First-principles data

## single W adatom on Ta(110) with Ni in a quarter of its top layer
GGA-PBEsol results
remark: the adatom is metastable, as it's lower once it enters or rearranges the surface; the added element's arrangement is assumed
energy change on exchange with a surface atom: -1.316 eV

## single Co adatom on Mo(110) with Ag in a quarter of its top layer
r2SCAN+rVV10 results
remark: functionals disagree on its spin; the added element's arrangement is assumed
energy change on exchange with a surface atom: -0.994 eV

## adsorbed Mo monomer on Al(111) stretched biaxially by 1.5%
r2SCAN+rVV10 results
remark: functionals disagree on its spin
energy change on exchange with a surface atom: -2.115 eV

## a single In adatom on Au(100)
r2SCAN+rVV10 results
energy change on exchange with a surface atom: 0.225 eV

## individual Sb atom on the (110) surface of Rh
GGA-PBEsol results
energy change on exchange with a surface atom: 0.869 eV

## single W adatom on Ru(0001) with Ag in a quarter of its top layer
GGA-PBEsol results
remark: the added element's arrangement is assumed
energy change on exchange with a surface atom: -1.789 eV